{"compound": "Rh(acac)3 adsorbed on Rh(111) precovered with 0.6 acac per nm²", "system": "1.57 nm² cell, acac: acetylacetonate", "method": "rev-vdW-DF2", "d_min(C–Rh), adsorbate C to surface Rh [Å]": 2.16, "d_min(O–Rh), adsorbate O to surface Rh [Å]": 2.05, "length of the longest C-C bond within the adsorbed species [Å]": 1.52, "r_max(Rh–O), adsorbate-internal bonds [Å]": 2.09, "r_max(C–O), adsorbate-internal bonds [Å]": 1.41}
{"compound": "adsorbed CHCHCHCHC on Al/Rh-terminated RhAl(110)", "method": "rev-vdW-DF2", "d_min(C–Rh), adsorbate C to surface Rh [Å]": 2.02, "d_min(C–Al), adsorbate C to surface Al [Å]": 2.15, "d_min(H–Rh), adsorbate H to surface Rh [Å]": 1.94, "length of the longest C-C bond within the adsorbed species [Å]": 1.42, "r_max(C–H), adsorbate-internal bonds [Å]": 1.16}